Calculated properties

Br₆InLiPb₂ [R3] by HSE06 => theoretical minimum direct band gap 3.15 eV, theoretical electronic band gap E_g with SOC included 2.08 eV, theoretical minimum vertical band gap in the presence of SOC 2.27 eV
Ge₄IrPt₂ [C2/m] by r2SCAN => interband part of Im ε(ω) at a photon energy of 0.5 eV 36, interband part of Im ε(ω) at a photon energy of 0.75 eV 26, interband part of Im ε(ω) at a photon energy of 1 eV 23, interband part of Im ε(ω) at a photon energy of 1.25 eV 31, interband part of Im ε(ω) at a photon energy of 1.5 eV 29, interband part of Im ε(ω) at a photon energy of 2 eV 20
LiAcAgGe2 [I-4m2] by r2SCAN => shortest Ge–Ge distance 2.51 angstrom, nearest-neighbour bond length d(Ag–Ge) 2.67 angstrom, nearest-neighbour bond length d(Li–Ge) 2.67 angstrom, nearest-neighbour bond length d(Ac–Ge) 3.37 angstrom
C₁₂H₁₉N₅O₂ [P-1] by HSE06 => theoretical minimum direct band gap 3.56 eV, theoretical electronic band gap E_g with SOC included 3.53 eV